At the GGA-PBEsol level, SnZrGeSiO8 (space group Pm, no. 6) ((2+2) SL) shows an avg. distance from Sn to its 6 NNs of 2.045 Å and an avg. distance from Zr to its 6 NNs of 2.061 Å. When CrN (Fm-3m) is measured, the formation enthalpy is -117.2 kJ/mol (298 K). According to vdW-DF-C09, rock-salt chromium nitride (remark: not the ground state; doubtful: it includes the strain energy of another functional's geometry) has a formation energy from the elements of -0.75 eV per atom. According to DFT-LDA, a two-dimensional structure of tantalum disulfide (double layer, interlayer rotation 180°, S at the Ta top site) has an electron work function of 5.32 eV. At the GGA-PBEsol level, AgNaO (space group P4/mmm, no. 123) ((2+2) SL) shows a theoretical density of 5.578 g/cm^3, an average nearest-neighbor distance of 2.388 Å, a lattice parameter a of 3.924 Å, a length of lattice vector c of 11.36 Å, an avg. distance from Na to its 4 NNs of 2.371 Å and an avg. distance from Ag to its 4 NNs of 2.476 Å.